| formula | space group | theory | remark | E$_{mix}$ (ref. AgTlSnF$_{6}$ and AgTlSnCl$_{6}$, both P312) [meV/atom] |
|---|---|---|---|---|
| AgTlSnCl5F | P1 | DFT (LDA) | doubtful: it includes the strain energy of another functional's geometry | -17.50 |